At the r2SCAN level, InGaAl4P2Sb4 (Cm) shows a mean electron mass of 0.20 m_e.
According to r2SCAN, Na₂CaCl₄ (C2/m, No. 12) (remark: doubtful) has a mean electron mass of 1.01 m_e.
At the AM05 level, LiCuGa₂Se₄ (I-42m, No. 121) shows a mean electron mass of 0.12 m_e.
At the MN15-L level, CdZn₂Te₃ (Cc, No. 9) shows a mean electron mass of 0.11 m_e.
According to r2SCAN+D3(BJ), MgAl2Se4 (I-4) has a mean electron mass of 0.32 m_e.
At the r2SCAN level, Ca2ZnO3 (Immm) shows a mean electron mass of 0.63 m_e.
At the BLYP level, K₂PdSe₂ (Cmc2₁, No. 36) shows a mean electron mass of 0.65 m_e.
At the mBEEF level, NaLiPbGeS4 (I-4) shows a mean electron mass of 0.51 m_e.
At the PBEsol level, Mg₂Sn₂P₃As (C2, No. 5) shows a mean electron mass of 0.11 m_e.
According to r2SCAN, Na₂HgSiSSe₃ (Cm, No. 8) has a mean electron mass of 0.20 m_e.
At the rVV10 level, Sn₂TiSiO₆ (R3, No. 146) (remark: doubtful) shows a mean electron mass of 1.31 m_e.
According to PBEsol, Na₄OBrI (I4mm, No. 107) has a mean electron mass of 0.29 m_e.
At the r2SCAN+rVV10 level, MgZn₇S₅Se₃ (P3m1, No. 156) shows a mean electron mass of 0.18 m_e.
At the GAM level, CsNaS (P4₂/mmc, No. 131) shows a mean electron mass of 0.33 m_e.
According to PBEsol, BaCaSiS₄ (P2₁/m, No. 11) has a mean electron mass of 0.74 m_e.
At the r2SCAN level, ScGaCu2O4 (P-6m2) (2 + 2 superlattice) shows a mean electron mass of 0.60 m_e.
At the PBEsol level, Fe3Ti2Si (P-3m1) (remark: doubtful) shows a mean electron mass of 0.62 m_e.
At the LDA level, Cu₂Al₂SSe₃ (C2, No. 5) shows a mean electron mass of 0.15 m_e.
According to MS-PBEl, Ga2Al4PNAs4 (Cm) has a mean electron mass of 0.13 m_e.
According to HSE06, B₃P₂N (P3m1, No. 156) has a mean electron mass of 0.48 m_e.
At the TASK level, CsKLi₄LaAcAs₄ (Cm, No. 8) (remark: doubtful) shows a mean electron mass of 0.58 m_e.
According to r2SCAN, BaSr5SPo3Te2 (Cm) (remark: doubtful) has a mean electron mass of 0.38 m_e.
At the r2SCAN level, CdLuAsS (R3m, No. 160) shows a mean electron mass of 0.22 m_e.
At the mBJ level, Cs2CN2 (C2/m) shows a mean electron mass of 0.97 m_e.